DFT results

compound & space group & method & result \\
\hline
Mn$_{2}$Pd$_{3}$Pt$_{3}$ & Pmmm & DFT (r2SCAN) & Mn spin moment magnitude (with SOC) 4.11 Bohr magnetons; Pd spin moment magnitude (with SOC) 0.19 Bohr magnetons \\
NaOsTeO$_{6}$ & P312 & DFT (r2SCAN) & Os spin moment magnitude (with SOC) 1.24 Bohr magnetons \\
Y$_{4}$Co$_{2}$Sn$_{5}$ & C2/m & DFT (r2SCAN) & Co spin moment magnitude (with SOC) 1.32 Bohr magnetons \\
Fe$_{2}$Ni$_{8}$Ir & C2/m & DFT (r2SCAN) & Fe spin moment magnitude (with SOC) 3.12 Bohr magnetons; Ni spin moment magnitude (with SOC) 0.79 Bohr magnetons; Ir spin moment magnitude (with SOC) 0.58 Bohr magnetons; total spin moment (SOC included) 12.37 μB per formula unit \\
Sr2Pb2GdCu3O8 & P4/mmm & r2SCAN+U & Gd spin moment magnitude (with SOC) 6.86 Bohr magnetons \\
Cu$_{2}$AuCl$_{6}$ & C2/c & r2SCAN+U+rVV10 & Cu spin moment magnitude (with SOC) 0.32 Bohr magnetons; total spin moment (SOC included) 1.00 μB per formula unit \\
MoCrIr$_{2}$ & Pmm2 & DFT (r2SCAN) & Cr spin moment magnitude (with SOC) 2.52 Bohr magnetons \\
CuCrHfS$_{4}$ & P2 & DFT (r2SCAN) & Cr spin moment magnitude (with SOC) 2.75 Bohr magnetons \\